crystal & space group & case & theory & calculated smallest direct gap [eV] & measured \\
\hline
ordered InSe0.75S0.25 & No. 8 & - & HSE06@PBE & 1.006 & - \\
Mg3 P2 & No. 164 & (11-20)-oriented surface, 6.2 Å slab & PBEsol+D3 & 0.677 & bulk Mg3 P2 (Ia-3): band gap = 1.6 eV (approximate value) \\
SnBiSbTe4 & R-3m & sheet, 1 layer & rVV10 & 0.832 & - \\
ZrSiO4 & I41/amd & (110) surface, 7.1 Å film & GLLB-SC & 7.419 & - \\
Al2 N1 P1 & No. 156 & - & HSE06 hybrid DFT & 0.301 & - \\
wurtzite SnC & - & (11-20)-oriented surface, 5.3 Å slab, dangling bonds saturated with H & DFT (PBEsol) & 3.152 & - \\
As1 Ge1 Se1 & No. 52 & 2D sheet, 3 monolayers & HSE06 hybrid DFT & 2.428 & - \\
Janus SnSSe & - & 2D sheet, 1 ML & r2SCAN meta-GGA & 1.694 & - \\